DFT results

[r2SCAN on HSE06 geometries] gallium nitride GaN, Fe-N pair (Fe_Ga–N_i), charge +1, spin 5/2, about C1 symmetry (remark: a state with opposed spins is lower; not HSE06's ground state): combined contribution of all iron atoms to the net spin magnetisation = 3.49 electrons, combined contribution of all gallium atoms to the net spin magnetisation = 0.15 electrons, combined contribution of all nitrogen atoms to the net spin magnetisation = 1.35 electrons
[r2SCAN on HSE06 geometries] cubic Y2O3, substitutional Fe impurity at the Y site (Fe_Y), charge +2, spin 3/2, on the Y site with 6 O at a mean 2.28 Å, about S6 symmetry: combined contribution of all iron atoms to the net spin magnetisation = 2.86 electrons, combined contribution of all oxygen atoms to the net spin magnetisation = 0.11 electrons, combined contribution of all yttrium atoms to the net spin magnetisation = 0.03 electrons